compound; space group; system; theory; work function [eV]
Sm3Ga2Sn3; Cmcm; (310) surface; r2SCAN; 3.86
MoCoB; Pnma; (210) surface, no spin; r2SCAN; 4.92
CaAuIn₂; Cmcm, orthorhombic; (1 7 0) facet; r²SCAN+rVV10; 3.52
Sr2Ga3Sn; Fmmm; (011) surface; r2SCAN; 3.07
Fe₁₃Si₂; P1̄, triclinic; (0 1 1) facet; r2SCAN; 4.01
NbW4; C2/m; (20-1) surface; r2SCAN; 4.29
PtAg₈; I4/mmm, tetragonal; (4 1 1) facet; r2SCAN; 4.34
La2Cu2Sn; Cmmm; (061) surface; r2SCAN; 3.17
TaMo₇; Immm, orthorhombic; (0 1 0) facet; r2SCAN; 4.53
MgNiAl3; P4/mmm; (112) surface, no spin; r2SCAN; 4.03
Sc₂MgGe₂; P4/mbm, tetragonal; (1 0 0) facet; r2SCAN; 4.04
CsCl-type LiAg; -; (1 1 0) facet; r2SCAN; 3.40
Mg2Ni2Sn; Immm; (110) surface, no spin; r²SCAN+rVV10; 4.15
PdSnAs; P21/c; (010) surface; r2SCAN; 4.68
BaW₂O₆; Cmcm, orthorhombic; (1 2 0) facet; r2SCAN; 2.81
TiWN2; P4/mmm; (110) surface; r2SCAN; 3.27
YAu₂Zn₃; P6/mmm, hexagonal; (202̄1) facet; r2SCAN; 3.96
RhPd₃Bi₈; P2/m, monoclinic; (1 1 0) facet; r²SCAN+rVV10; 4.41
W₂Mo₃Si₃; Ibam, orthorhombic; (1 0 0) facet; r2SCAN; 4.35
Hg₅Pb; Pmmn, orthorhombic; (0 1 0) facet; r²SCAN+rVV10; 4.00
CsMo₆Se₇; R3̄, rhombohedral; (112̄0) facet; r2SCAN; 5.01
ErFe₄B; P6/mmm, hexagonal; (101̄1) facet; r2SCAN; 3.64
Sc₂RuIr; Fm3̄m, cubic; (1 1 0) facet; r2SCAN; 4.11
Li₂SrZn₂Si₂; R3̄m, rhombohedral; (0001) facet; PBEsol; 2.87